spinel Mg<sub>2</sub>GeO<sub>4</sub>, substitutional lutetium on the magnesium site, 1 of 8 replaced; AM05; substitution energy: 0.00 eV
Si3 Ta5 in No. 69, substitutional indium on the silicon site (10-fold site), 1 of 12 replaced; MS-PBEl (remark: doubtful: it includes the strain energy of another functional's geometry); substitution energy: 1.77 eV
Al6 As5 Sb1 in No. 115, substitutional tellurium on the arsenic site (site 3 of 3), 1 of 20 replaced; TM (remark: doubtful: it includes the strain energy of another functional's geometry); substitution energy: 1.09 eV
Ge3 N8 Si2 Sn1 in No. 166, substitutional boron on the silicon site, 1 of 4 replaced; r²SCAN; substitution energy: 3.53 eV
orthorhombic GeSe, substitutional tellurium on the germanium site, 1 of 16 replaced; HSE (remark: doubtful: it includes the strain energy of another functional's geometry); substitution energy: 1.37 eV
As1 Mg1 P1 Si1 in No. 24, substitutional tellurium on the arsenic site, 1 of 10 replaced; r2SCAN+D3(BJ)+SOC; substitution energy: 1.34 eV
1T-ZrTe<sub>2</sub>, substitutional yttrium on the zirconium site, 1 of 9 replaced; HSE06+D3(BJ) (remark: doubtful: it includes the strain energy of another functional's geometry); substitution energy: -0.61 eV
scheelite-type YVO<sub>4</sub>, substitutional antimony on the yttrium site, 1 of 4 replaced; GGA-PBEsol; substitution energy: 6.91 eV
Ga5AlP6 in Pmm2, Si substituting for P (site 1 of 4), 1 in 12; SevenNet-0 (machine-learned potential); substitution energy: 1.54 eV
Sb2 Se2 Te1 in No. 166, substitutional iodine on the tellurium site, 1 of 7 replaced; rVV10; substitution energy: -0.40 eV
Hf3Fe2In3 in P31m, Ga substituting for In, 1 in 9; r2SCAN+SOC (remark: doubtful: it includes the strain energy of another functional's geometry); substitution energy: -0.32 eV
Ge3 La2 Pt1 in No. 25, substitutional strontium on the lanthanum site (next to 8 Ge and 4 Pt), 1 of 8 replaced; r2SCAN+SOC (remark: doubtful: it includes the strain energy of another functional's geometry); substitution energy: 0.71 eV